Calculated properties

When the WF6/Si2H6 thermal ALD process for W on W(110) (doses: 10 Pa for 2 s then 100 Pa for 10 s, with 5 s purges) is calculated with a mean-field microkinetic model on r²SCAN+rVV10//rev-vdW-DF2 (worse than guessing on published processes) (remark: this model missed its lab check; some by-products' volatility is assumed; no growth of W, with solid WSi2 favoured; that may be false, as this functional puts deposition too far uphill), the net GPC (W, 100 °C) is 0.066 atoms/nm².